r²SCAN run on Nb5Ta2 (R-3m, rhombohedral) finished: unit-cell parameter a = 4.671 Å, cell length c = 20.04 Å, D_calc = 10.87 g/cm3, average nearest-neighbor distance = 2.847 Å, minimum distance between any two atoms = 2.837 Å
HSE06 run on Cr2K2O7 (C2/c, monoclinic), substitutional S on the Cr site, site fraction 1/8 finished: unit-cell parameter a = 13.20 Å, b lattice parameter = 7.498 Å, cell length c = 7.487 Å, average nearest-neighbor distance at the 4-coordinate dopant site = 1.483 Å, relative change in volume per atom = -0.773 %
r²SCAN+D3(BJ) run on TaHf2Se6 (R-3, rhombohedral) finished: unit-cell parameter a = 6.318 Å, cell length c = 18.64 Å, D_calc = 7.822 g/cm3, average nearest-neighbor distance = 2.616 Å, Hf–neighbour distance averaged over the 6 closest atoms = 2.654 Å
r²SCAN run on Ni7Mn (Fm-3m, cubic), substitutional Fe on the Mn site, site fraction 1/4 finished: unit-cell parameter a = 7.016 Å, average nearest-neighbor distance at the 12-coordinate dopant site = 2.462 Å, relative change in volume per atom = -0.315 %
r²SCAN run on Co3Ir3W2 (Amm2, orthorhombic) finished: unit-cell parameter a = 4.285 Å, b lattice parameter = 5.385 Å, cell length c = 9.166 Å
HSE06 run on B4 MgSe, substitutional Pt on the Mg site, site fraction 1/24 finished: unit-cell parameter a = 4.207 Å, cell length c = 6.858 Å, average nearest-neighbor distance at the 4-coordinate dopant site = 2.535 Å, relative change in volume per atom = -0.380 %
r²SCAN run on Y8Ge3PS4 (R-3m, rhombohedral) finished: unit-cell parameter a = 8.080 Å, cell length c = 19.75 Å
r²SCAN run on rock-salt ScSe, substitutional Co on the Sc site, site fraction 1/16 finished: unit-cell parameter a = 5.472 Å, average nearest-neighbor distance at the 6-coordinate dopant site = 2.402 Å, relative change in volume per atom = 0.582 %
r²SCAN run on Al5CuTi4 (P3m1, trigonal) finished: unit-cell parameter a = 2.876 Å, cell length c = 22.28 Å
HSE06 run on wolframite InTaO4 (P2/c), Al substituting for In, 1 in 8 finished: unit-cell parameter a = 4.796 Å, b lattice parameter = 5.762 Å, cell length c = 5.130 Å, average nearest-neighbor distance at the 6-coordinate dopant site = 1.984 Å, relative change in volume per atom = -2.112 %
r²SCAN run on MoTi4C5 (R-3m, rhombohedral), substitutional Zr on the Ti site (site 1 of 2), 8.33% Zr-doped finished: unit-cell parameter a = 3.077 Å, cell length c = 37.90 Å, average nearest-neighbor distance at the 6-coordinate dopant site = 2.247 Å, relative change in volume per atom = 2.007 %
r²SCAN run on 6H-Ta2Ba4O9 (P6_3/m, hexagonal), substitutional Y on the Ba site (site 2 of 3), site fraction 1/8 finished: unit-cell parameter a = 6.063 Å, cell length c = 15.62 Å, average nearest-neighbor distance at the 6-coordinate dopant site = 2.244 Å, relative change in volume per atom = -6.461 %
r²SCAN run on Zn9Mg2Sr (C2/m, monoclinic) finished: unit-cell parameter a = 9.193 Å, b lattice parameter = 5.307 Å, cell length c = 8.919 Å
PBEsol run on TlGdS2 (R-3m, rhombohedral), substitutional P on the S site, 12.5% P-doped finished: unit-cell parameter a = 4.017 Å, cell length c = 21.73 Å, average nearest-neighbor distance at the 3-coordinate dopant site = 2.819 Å, relative change in volume per atom = -0.984 %
r²SCAN+D3(BJ) run on ZrNbS3Te (Cm) finished: unit-cell parameter a = 6.176 Å, b lattice parameter = 3.571 Å, cell length c = 12.48 Å, D_calc = 4.922 g/cm3, average nearest-neighbor distance = 2.571 Å, Nb–neighbour distance averaged over the 6 closest atoms = 2.513 Å
r²SCAN run on BiSnRb (P6_3mc, hexagonal) finished: unit-cell parameter a = 4.579 Å, cell length c = 13.63 Å
HSE06 run on Sc2S3 (Fddd, orthorhombic) finished: unit-cell parameter a = 7.417 Å, b lattice parameter = 10.41 Å, cell length c = 22.09 Å
r²SCAN+D3(BJ) run on Pd2Te2SeS, substitutional Br on the Se site in a sheet, site fraction 1/4 finished: unit-cell parameter a = 3.814 Å, thickness t measured between outermost atomic centres = 8.013 Å, average nearest-neighbor distance at the 3-coordinate dopant site = 2.725 Å, ΔA_atom/A_atom = -0.370 %
r²SCAN run on B1 ZnO, substitutional Y on the Zn site, 3.7% Y-doped finished: unit-cell parameter a = 4.308 Å, average nearest-neighbor distance at the 6-coordinate dopant site = 2.230 Å, relative change in volume per atom = 2.873 %
r²SCAN run on InAg8Au2 (C2/m, monoclinic) finished: unit-cell parameter a = 14.90 Å, b lattice parameter = 4.138 Å, cell length c = 6.540 Å, D_calc = 11.70 g/cm3, average nearest-neighbor distance = 2.897 Å, β (conventional cell) = 105.1 °
r²SCAN run on Cr5B2Ge (I4/mcm, tetragonal) finished: unit-cell parameter a = 5.590 Å, cell length c = 10.49 Å
r²SCAN run on ZnCdSe2 (C2, monoclinic) finished: unit-cell parameter a = 5.881 Å, b lattice parameter = 17.78 Å, cell length c = 5.883 Å
r²SCAN run on SnZnMnSe4 (Imma, orthorhombic) finished: unit-cell parameter a = 7.665 Å, b lattice parameter = 7.826 Å, cell length c = 11.09 Å
r²SCAN run on AgAuYCa (F-43m, cubic) finished: unit-cell parameter a = 7.208 Å